When the (10-11) surface plane of CoAs2O6 (P-31m) (top layer half a layer of Co, then O, from the bulk band edges) is calculated with r²SCAN+U, the electron affinity χ is 5.2 eV.

We ran r²SCAN on the (100) surface plane of Ti2Si (I4/mcm) (top layer Ti, then Si) and found that its displacement of surface titanium atoms away from the middle of the slab is -0.18 Å.

We ran r²SCAN with HSE06 band edges on nitrogen replacing oxygen in Al2Mo3O12 (Pbcn) (site 8d at 0.02 0.18 0.42) and found that its emission bandwidth at 300 K for electron capture by a center of charge 0 is 0.71 eV.

We ran r²SCAN on the (20-1) surface plane of La3Co2Al3 (C2/m) (top layer La, then Al) and found that its work function Φ is 3.1 eV.

When a rhenium–chlorine defect pair (Re_W–Cl_Se) in 2H-WSe2 is calculated with HSE (remark: at or just beyond a band edge in HSE06), the acceptor ionization energy (-1/0) is 1.55 eV and the transition level ε(-1/0) measured down from the CBM is -0.10 eV.

We ran HSE on sulfur replacing fluorine in podlesnoite (BaCa2(CO3)2F2) and found that its acceptor ionization energy (-1/0) is 3.06 eV and its transition level ε(-1/0) measured down from the CBM is 3.72 eV.

We ran HSE on TlCdBr2F (P21/m) and found that its calculated bandgap in the monolayer limit is 4.40 eV.

When Ca2BiF (P21/c) is calculated with r²SCAN+rVV10 with HSE06 band edges, the Fermi-level limit for hole doping measured upward from the top of the valence band is -0.39 eV and the n-type doping limit (E_CBM − EF) is -0.13 eV.

When the neutral nitrogen vacancy in Y3NTe3 (P21/c) (N-rich) is calculated with r²SCAN+rVV10, the energy of formation is 4.7 eV.

When a self-trapped hole (STH) in C8H7KO2S (P21/c) is calculated with r²SCAN+rVV10, the stabilisation energy of the self-trapped state is 0.34 eV, the energy level above the valence band maximum is 0.92 eV, the distortion energy E_dist is 0.58 eV and the hopping activation energy Ea is 0.14 eV.

We ran r²SCAN on a dilute Te solute in Heusler Co2MnSi (Fm-3m) (remark: it replaces Si) and found that its solution enthalpy at the solid solubility limit is 1.75 eV and its solute relaxation volume is 10.8 Å³ per solute atom.

We ran r²SCAN with HSE06 band edges on holmium replacing zinc in Mg2ZnSeS2 (Cmc21) (remark: further charges may be stable) and found that its ZPL (h⁺ capture at q = 0) is 3.41 eV, its Franck-Condon shift dFC for capture of a hole by a center of charge 0 is 0.65 eV, its mean energy of the phonons coupled to hole capture by a centre of charge 0 is 28 meV, its lower bound on the electron–phonon coupling strength (Huang–Rhys S) for hole capture at defect charge 0 is 23.2, its classical activation barrier to radiationless hole capture at a centre of charge 0 is 2.91 eV and its PL peak position for radiative hole capture by the 0 charge state is 2.76 eV.